Task: estimate the HSE06 ΔSCF on r²SCAN+rVV10 geometries result for an F atom (bonded to N, and to Hf of the surface) of intact adsorbed NF3 on bare monoclinic HfO2(001) (coverage 0.95 per nm²) (remark: its lab check passed, but had no case like this; the surface is metastable, as it has a lower form; at best metastable, as a reacted form is lower; less sure, as electrons probably drifted into a level that the hole pulls down).
Answer: binding energy Eb of the fluorine 1s level with respect to the vacuum level of the surface without adsorbates (calibrated to one measured line) 693.12 eV

Q: What does RPBE//r²SCAN+rVV10 give for the reaction N-H* + Ge(OEt)4 → N-Ge(OEt)3* + EtOH (first ligand exchange) on β-Si3N4(0001) functionalized with 6.0 NH2 and 6.0 NH per square nanometer (calculated in a cell of 1.50 square nanometers) (remark: r2SCAN+rVV10 missed its lab check on barriers)?
A: The transition-state energy above the adsorbed reactants is 0.36 eV, the transition state energy ETS referenced to the non-interacting reactants is 1.50 eV, the activation barrier for the reverse reaction, starting from the adsorbed products is 0.68 eV and the overall barrier Eb (biggest climb from any state to a downstream state, up to and including desorption) is 1.50 eV.

Task: estimate the HSE06-D3(BJ)//r²SCAN+rVV10 with a ωB97M-V cluster correction result for the reaction O-WF4(OH)* + H2O → O-WF3(OH)2* + HF (co-reactant's ligand exchange; following O-H* + WF6 → O-WF5* + HF and then O-WF5* + H2O → O-WF4(OH)* + HF; the grafted W is bonded to one O of the surface) on α-cristobalite SiO2(101) with 4.9 single silanols per nm² (1.63 nm² cell) (remark: not checked against measurements).
Answer: E_ads before reaction (negative = bound) -0.82 eV, ΔE from infinitely separated reactants to infinitely separated products 0.29 eV, reaction energy ΔE from non-interacting reactants to adsorbed products, desorption not included -0.16 eV and desorption energy of the gaseous byproduct 0.45 eV

Q: What does LC-ωPBE-D3(BJ)/SMD//B3LYP-D4 give for Si-C bond cleavage of the Si(OH)3-CF3 cluster by the OH⁻ anion in aqueous solution (pristine or plasma-exposed low-k film model) (microsolvated by 3 extra waters, 1 mol/L etchant, associative route) (remark: this method missed its lab check)?
A: The ΔG of the reactant complex vs. separated reactants (25 °C) is -26.9 kJ mol⁻¹, the Gibbs free energy of the first transition state (Si-O bond formation and H transfer) relative to the separated reactants at 25 °C is 24.4 kJ mol⁻¹, the ΔGIM relative to the sum of the isolated reactants (adduct intermediate, T = 25 °C) is -30.5 kJ mol⁻¹, the relative free energy of TS2 at 25 °C (Si-C cleavage and H transfer, separated reactants taken as zero) is 18.4 kJ mol⁻¹ and the ΔGPC relative to isolated reactants (T = 25 °C) is -121.5 kJ mol⁻¹.

Task: estimate the HSE06 on r²SCAN geometries result for an O atom (bonded to 2 In and 2 Zn; 3.26 Å from the defect) at an O vacancy (charge +2; the missing O was bonded to 1 In and 3 Zn; nearest metals Zn at 1.9 Å, Zn at 2.3 Å, Zn at 2.4 Å, In at 2.5 Å and In at 3.3 Å) in amorphous InZnO_x (In/Zn = 2/1) (remark: such values missed their lab check; a learned potential made the glass).
Answer: electric quadrupole coupling constant C_Q of the O-17 nucleus 2.02 MHz

Q: What does r²SCAN + T-matrix give for interstitial Mg in α-Al2O3 [R-3c] (charge +2) (remark: not checked against measurements; the defect's scattering is probably a little low; a charged defect's resonance can depend on the cell's size)?
A: The lowest phonon scattering resonance frequency (sharp or broad) from phase-shift analysis is 7.3 THz.

Task: estimate the HISS result for O-site S (S_O) in beta-Ga2O3 [#12] (at the O site with 3 Ga neighbors (average distance 1.91 Å), spin moment 0 μB in the +2 charge state and 1 μB in the +1 charge state) (remark: a lower electronic state was found; one charge is never the lowest (negative U); one vibration describes it poorly; such values missed their lab check).
Answer: SHR in charge state +2, from the geometry of charge state +1 49, effective harmonic phonon energy of the q = +2 potential energy curve in the +2/+1 configuration coordinate diagram 71 meV and effective harmonic phonon energy of the q = +1 potential energy curve in the +2/+1 configuration coordinate diagram 37 meV

Q: What does r2SCAN give for a Si vacancy with added 2 H near the interface of pseudomorphic Si0.5Ge0.5 on Si(001) (3.4 Å into the Si from interface 1) (remark: one site in one model; not checked against measurements)?
A: The ΔE(passivation) with H2 molecules as the source or sink of atoms, for εF at midgap in Si0.5Ge0.5 (negative values exothermic) is -1.28 eV.

Q: What does PBEsol give for the band of the scissor of AsH2 bonded to Si (one mode per cell) at the reacting site after the step AsH3(g) → AsH2* + H* (at the two atoms of one dimer (bare Si and bare Ge)) on bare Si(001) slab with the (2×1) reconstruction (cell covering 2.4 square nanometres) (remark: not checked against measurements; the product may have lower forms)?
A: The infrared band strength per cell for out-of-plane polarisation is 0.2 km/mol.

Q: What does harmonic transition-state theory on rev-vdW-DF2 give for CH3CH2OH* → CH2CH2OH* + H* on Cp-precovered Mo(110) (2.3 Cp/nm²) (1.75 nm² of surface per periodic cell) (remark: this method missed its lab check on clean surfaces' barriers)?
A: The decadic logarithm of the forward rate coefficient in s⁻¹ at 200 °C is 5.1, the decadic logarithm of the forward rate coefficient in s⁻¹ at 300 °C is 6.4, the decadic logarithm of the forward rate coefficient in s⁻¹ at 400 °C is 7.3 and the log10 of the reverse rate constant in s⁻¹ at 300 °C, per site at unit coverages is 3.0.

Task: estimate the TASK on r²SCAN geometries result for In2O3 (cubic, Ia-3) with a substitutional As content of 9.5×10²⁰/cm³ (3.12% of In lattice sites) (periodic neutral impurity centers of point group 1, first coordination shell of 6 O, pristine r2SCAN lattice vectors, non-SOC calculation) (remark: not checked against measurements; another form is close in energy, and other methods may prefer it).
Answer: calculated mean energy of the lowest dopant-induced gap band relative to the valence-band maximum 0.09 eV, calculated lower edge of the lowest in-gap impurity band relative to the VBM 0.04 eV, calculated E_top − E_VBM of the lowest in-gap impurity band 0.11 eV, occupancy of the lowest in-gap impurity band 100 %, PDOS weight on As of the lowest in-gap impurity state 0.0 % and weight on As neighbor sites of the lowest-lying impurity band in the gap 31 %

Q: What does r²SCAN+rVV10 give for an MFM capacitor at V = 0 (film: Pca21 ZrO2 (001), both electrodes: W (110)) (8 cation planes thick, bcc W strained to fit the film, abrupt single-domain model, polarization counted from cubic fluorite, with 1 O removed for each outermost cation at its top interface, polarized away from the top interface) (remark: not checked against measurements)?
A: The n-type Schottky barrier shift at the top interface with respect to the stoichiometric case is -0.30 eV.

Q: What does LAK on r²SCAN geometries give for the 90 O atoms in amorphous In-Ga-Zn-O (In:Ga:Zn = 2:1:3) (sample 6, generated by quenching, no defect introduced) (remark: such values missed their lab check; a learned potential made the glass)?
A: The avg. ¹⁷O QCC magnitude (C_Q, all sites) is 2.89 MHz, the mean absolute ¹⁷O quadrupolar coupling constant C_Q over the 22 sites coordinated by 3 metal atoms is 4.33 MHz, the mean absolute ¹⁷O quadrupolar coupling constant C_Q over the 65 sites coordinated by 4 metal atoms is 2.45 MHz and the mean absolute ¹⁷O quadrupolar coupling constant C_Q over the 3 sites coordinated by 5 metal atoms is 1.78 MHz.

Q: What does DD-r²SCAN give for C on N's site next to Si on B's site in BN [F-43m] (in its lowest form at each charge) (remark: not checked against measurements)?
A: The Ω_rel for q = +1 with EF at the valence-band maximum is 8.3 Å3, the relaxation volume ΔV_rel of the +1 charge state, Fermi energy at the conduction band edge is 8.9 Å3, the linear strain dependence of the formation energy under in-plane biaxial tension on (001), defect charge +1, Fermi level pinned at the valence band edge is -334 meV/%, the dE_f/dε for uniaxial stress ∥ [110] (ε > 0 in tension, q = +1, EF = E_VBM, min. over orientations) is -194 meV/% and the max ∂E_form/∂ε for [110] uniaxial stress, tension positive, maximum taken over orientations, charge state q = +1, εF = VBM is -143 meV/%.

Q: What does rev-vdW-DF2 give for RuH(PF3)3 adsorbed on the Al/Ru termination of RuAl(110) (remark: this method missed its lab check; some starts fell apart, so it may be short-lived)?
A: The formation energy taking Ru(s), HF(g), PH3(g) and H2(g) as the reference states is -7.86 eV.

Q: What does r²SCAN+rVV10 give for the reaction O-H* + W(NtBu)2(NMe2)2 → O-W(NtBu)2(NMe2)* + HNMe2 (first ligand exchange) on amorphous InGaZnO4 surface with 6.9 OH groups per square nanometer (calculated in a cell of 1.16 square nanometers) (remark: crowded by its periodic images; one patch of a glass that a learned potential made; charges from the smooth valence density)?
A: The atoms-in-molecules (Bader) charge on the reacting tungsten in the activated complex is 2.49 e and the atoms-in-molecules (Bader) charge on the reacting nitrogen in the activated complex is -1.23 e.

Task: estimate the PBEsol ΔSCF on r²SCAN geometries result for Al-site Ge neighboring Al-site Mg (Ge_Al–Mg_Al) in w-AlN (charge 0, atom: N with 1 Ge at 1.83 Å, 2 Al at 1.88 to 1.89 Å and 1 Mg at 2.05 Å, 1.8 Å from the defect) (remark: such values missed their lab check).
Answer: N 1s core-level shift relative to the perfect crystal 0.18 eV

Task: estimate the HSE06 result for Hf-site Al neighboring Hf-site W (Al_Hf–W_Hf) in ordered Hf0.5Zr0.5O2 [#7] (polar orthorhombic phase, Hf and Zr in alternate (001) planes, charge 0, spin 1/2, about C1 symmetry, nucleus: O with 1 W at 1.94 Å, 1 Zr at 2.21 Å and 1 Hf at 2.24 Å, 1.94 Å from the atom with the most spin).
Answer: principal component of A(¹⁷O) with the smallest absolute value 8.30 MHz, intermediate-magnitude principal value of the ¹⁷O hyperfine tensor 10.2 MHz, ¹⁷O HFC principal value Aii (greatest in magnitude) -18.7 MHz and core-polarization contribution to the ¹⁷O isotropic hyperfine coupling constant 5.09 MHz

Q: What does r²SCAN with a full core hole give for an O atom (of a hydroxyl; neighbours Zn at 2.03 Å (which has 4 O), Zn at 2.11 Å (5 O), In at 2.18 Å (6 O); H at 0.983 Å; 0.98 Å from the defect) at interstitial H (charge +1; as a hydroxyl; nearest metals In at 2.5 Å, Zn at 2.5 Å, Zn at 2.5 Å, Ga at 2.9 Å and In at 3.2 Å) in amorphous In-Ga-Zn-O (In:Ga:Zn = 1:1:2) (broadened by 1 eV, energy scale aligned to the experimental peak of ZnO) (remark: such values missed their lab check; a learned potential made the glass)?
A: The onset energy of the oxygen K-edge NEXAFS spectrum at the 0.25 Mb level is 533.85 eV, the absorption-weighted mean photon energy ⟨E⟩ at the O K edge from 528 to 548 eV is 539.20 eV, the location of the 1st of 2 maxima in the O K-edge absorption cross-section is 536.1 eV and the energy position of oxygen K-edge XANES peak 2 of 2 is 540.3 eV.

Task: estimate the rev-vdW-DF2 result for an ordered monolayer of the aminosilane C15H35NSi (O-H* + R-SiMe2(NMe2) → O-SiMe2R* + HNMe2, R = undecyl) on 4H-SiC(0001) with one OH on every top-layer Si atom (molecular coverage 2.04 nm⁻², 1 per periodic cell) (remark: this kind of calculation missed its lab check; on the hexagonally stacked one of this polytype's two terraces; such changes were mostly too negative; the uncoated slab has two close forms, which differ in work function).
Answer: vacuum level shift ΔE_vac on coating, excluding band bending 0.03 eV

Q: What does rev-vdW-DF2 give for an ordered monolayer of the carboxylic acid C13H23F3O2 (R-COOH → RCOO* + ½ H2, R = 12,12,12-trifluorododecyl) on pristine W(110) (molecular coverage 4.72 nm⁻², 1 per periodic cell) (remark: a carboxylate has bent over, and binds through its carbon too)?
A: The N_gauche in the tails is 0 per cell, the average number of bonds to the surface is 6 per molecule, the bond length ⟨r(O_mol–W_surf)⟩ is 2.18 Å and the bond length ⟨r(C_mol–W_surf)⟩ is 2.46 Å.

Task: estimate the r²SCAN on HSE06 geometries result for O-site N neighboring Ge-site Y (N_O–Y_Ge) in quartz-type GeO2 (charge +1, spin 1/2, about C1 symmetry, nucleus: Ge with 3 O at 1.73 to 1.79 Å and 1 N at 1.89 Å, part of the defect, 1.89 Å from the atom with the most spin) (remark: a lower, rearranged state exists).
Answer: ⁷³Ge quadrupolar coupling constant 26.8 MHz and ∫(ρ↑ − ρ↓) dV over the atom's Voronoi cell 0.000 electrons

Task: estimate the r2SCAN result for H diffusion along the Σ5 (210)[001] symmetric tilt grain boundary in bcc Nb (remark: this method missed its lab check).
Answer: sum of migration energy along [001] and any defect formation energy 0.19 eV, sum of migration energy along [1-20] and any defect formation energy 0.27 eV, activation energy in the easiest direction minus the bulk value 0.04 eV and activation energy in the easiest direction minus the bulk value, plus the segregation energy 0.01 eV

Q: What does r2SCAN give for Mn substituting for Al at the coincidence interface of Al-terminated θ-CuAl2(001) with Ti(0001) (substituting on the most compressed Al site, one solute atom per 1.08 nm², matched at 3:15 surface cells, rotated by 15°, Ti strained by 0.1% and -3.6%) (remark: not checked against measurements; an idealized interface, with no sites tried inside the Ti; the partner has distorted; the host has moments that may be an artifact; the interface was relaxed in a higher electronic state)?
A: The segregation energy from substitutional solution in the CuAl2 bulk (negative when the solute is bound) is 0.18 eV.